Formula, Space group, Case, experiment, Method, Remark, Result
VMnCoPt, "Pmmm, #47", -, -, LDA, -, bulk modulus B 273 GPa
Ca2Ag8BiSb, "P-4m2, #115", -, -, MACE-MPA-0 (machine-learned potential), -, lowest optical phonon frequency at Γ (imaginary shown as negative) 37.03 cm⁻¹
Sr2UCu2S5, "C2/m, #12", uniaxial [001] strain of +1%, -, HSE06, -, maximum atom-resolved spin moment 1.874 μ_B
PN2Cl5, "P1, #1", pressurized to 1.5 GPa, -, rev-vdW-DF2, -, atomic volume 22.0 Å^3/atom
Ti3Nb2C4, "C2/m, #12", -, -, MS0, doubtful: it includes the strain energy of another functional's geometry, ΔEf -0.77 eV atom⁻¹
Rh4NiAl5, P4/mmm, on the lattice of Co4NiAl5, -, r²SCAN, -, "near-Fermi-level density of states (DOS, window half-width ≈ 0.2 eV) 0.315 states/eV per atom"
CsLuZnF6, "P312, #149", -, -, PBEsol, -, mass density 4.609 g cm⁻³; average distance from each atom to its closest neighbor 2.164 Å; lattice constant a 5.652 Å; lattice constant c 6.345 Å; ⟨d⟩ from the Lu site to its 6 NNs 2.138 Å
Mo4CrMn3, "P4/mmm, #123", ε_biax = +2% in the (001) plane, -, r²SCAN, doubtful, computed VBM–CBM gap 0.00 eV
Ti3Co4Al, "P4/mmm, #123", -, -, r²SCAN, -, atomic volume 12.9 Å^3/atom
Cu2CrSe4, "I-42m, #121", uniaxial [001] strain of +1%, -, r²SCAN+rVV10, -, E(ε) − E(0) 0.167 meV/atom; axial stress under uniaxial loading (tensile positive) 0.311 GPa
C18H8N4Te2, "C2/m, #12", -, -, r²SCAN+D3(BJ), -, "near-Fermi-level density of states (DOS, window half-width ≈ 0.4 eV) 0.124 states/eV per atom"
HfZrSi4C6, "Cm, #8", ε_biax = +1% in the (001) plane, -, HSE06, -, computed Eg^dir 1.203 eV; direction-averaged hole mass mh (harmonic mean) 0.890 m₀; E(ε) − E(0) 2.222 meV/atom; ⟨σ∥⟩ (tension positive) 3.076 GPa
NaBaTiBiO6, "F-43m, #216", "+1% (001) biaxial strain, out-of-plane dimension fixed", -, SCAN+rVV10, -, E(ε) − E(0) 2.764 meV/atom; ⟨σ∥⟩ (tension positive) 3.753 GPa
HfZrCoSi2, "I-4m2, #119", -, -, PBEsol, -, ΔEf -0.53 eV atom⁻¹
HfS3, Cmcm, -, HfS3 (P21/m): density 5.7 g/cm³, r²SCAN+D3(BJ), -, lattice constant a 5.085 Å; b-axis length 18.13 Å; lattice constant c 3.585 Å; mass density 5.522 g cm⁻³; average distance from each atom to its closest neighbor 2.323 Å
Ba2SrUO6, "Fm-3m, #225", -, "Ba2SrUO6 (perovskite type): formation enthalpy -3257.3 kJ/mol (298.15 K, solution calorimetry)", r²SCAN, -, ΔEf -3.27 eV atom⁻¹
In2CuMnS4, Amm2, -, -, PBEsol, -, mass density 4.529 g cm⁻³; average distance from each atom to its closest neighbor 2.365 Å
WRh2Co, "Cmcm, #63", -, -, MS1, -, computed VBM–CBM gap 0.00 eV
MnPt2Co3, C2/m, "+1.5% uniaxial strain along [010], other dimensions held", -, PBEsol, -, computed VBM–CBM gap 0.00 eV
Sc4TiCd5, "P4/mmm, #123", -, -, r²SCAN, -, magnetic moment 0.16 μB/atom
C16F8I2, P21/c, at 6 GPa, -, DD-r²SCANH, -, computed Eg^dir 3.392 eV
PbHg3SSe3, P3m1, "-4.5% biaxial strain in the (0001) plane, other dimensions held", -, vdW-DF, -, computed VBM–CBM gap 0.19 eV
La8Al2Sb2SeS3, "C2/m, #12", -, -, r²SCAN, -, "near-Fermi-level density of states (DOS, window half-width ≈ 0.4 eV) 0.514 states/eV per atom"
ScIr2Co, P4/mmm, -, -, PBEsol, -, lattice constant a 3.851 Å; lattice constant c 3.763 Å; mass density 14.53 g cm⁻³; average distance from each atom to its closest neighbor 2.692 Å